Simulation summary

crystal; space group; system; functional; remark; substitution energy [eV]
TiV3Al2C2; P3m1; Cd substituting for Al (next to 6 Al and 6 V), 1 in 8; r2SCAN; -; 1.14
tetragonal Ag9 Au1 In2; P4/mmm; cadmium-for-indium substitution, 1 out of 4; MACE-MPA-0 (machine-learned potential); -; -0.03
tetragonal Al1 In1 Sb2; P-4m2; sulfur-for-antimony substitution, 1 out of 16; PBE; doubtful; -0.38
C15 ZrV2; Fd-3m; Sc substituting for Zr, 1 in 8; PET-MAD-S 1.6 (machine-learned potential); -; 0.51
tetragonal Hf1 O6 Sn1 Sr2; I4/m; aluminum-for-tin substitution, 1 out of 4; PBE; doubtful: it includes the strain energy of another functional's geometry; -1.18
orthorhombic O8 Ti1 Zr3; Fmm2; nitrogen-for-oxygen substitution (3-fold site), 1 out of 16; PBE; doubtful: it relaxed to a cell whose proportions differ from the given one's by over 8%; 5.02
Ga4Al2As5N; Pm; Ge substituting for Ga (site 2 of 4), 1 in 8; r2SCAN; -; 1.17
hexagonal Mo1 S2 Se2 Ta1; P-6m2; niobium-for-tantalum substitution, 1 out of 4; LDA; doubtful: it includes the strain energy of another functional's geometry; -0.05
trigonal S1 Se7 W4; P3m1; gallium-for-tungsten substitution (site 1 of 4), 1 out of 12; PBE+D3(BJ); -; 3.60
orthorhombic Ta2O5 (tantalum(V) oxide); Cmmm; zirconium-for-tantalum substitution, 1 out of 8; revPBE; doubtful: it includes the strain energy of another functional's geometry; 0.58
GeSi5; P3m1; Al substituting for Ge (site 2 of 2), 1 in 6; PET-OMAD-S (machine-learned potential); -; 0.77
trigonal Ge1 K2 Sb2 Sn1; P3m1; bismuth-for-tin substitution (site 1 of 2), 1 out of 8; LDA; doubtful: it includes the strain energy of another functional's geometry; 0.58
ZrTi3Si4; Pm; Ag substituting for Ti (site 2 of 3), 1 in 12; optB88-vdW; doubtful: it includes the strain energy of another functional's geometry; 3.14
hexagonal HgS (mercuric sulfide); P63mc; gallium-for-mercury substitution (site 2 of 3), 1 out of 18; PBE; -; -0.94
HfZrN2; P-1; C substituting for N (next to 4 Hf and 2 Zr), 1 in 16; r2SCAN; doubtful: it includes the strain energy of another functional's geometry; 1.20
triclinic Al1 As3 Ga1 In1; P1; germanium-for-aluminum substitution (site 1 of 2), 1 out of 4; PBE; -; 1.33